{"formula": "the reaction CuH* + H* → Cu* + H2* on Al-terminated θ-CuAl2(001)", "xc": "rev-vdW-DF2", "remark": "the saddle is only one stage's, and another may be higher; DFT didn't follow the whole path", "d(Cu–H) at the transition state for the bond being cleaved [angstrom]": 1.53, "H–H distance of the newly forming bond in the transition structure [angstrom]": 1.29, "abs(ν_imag) at the TS, rigid slab [1/cm]": 1132, "net QTAIM charge on the adsorbate in the transition state [e]": -1.11, "change in forward activation energy on including zero-point energy [eV]": -0.05}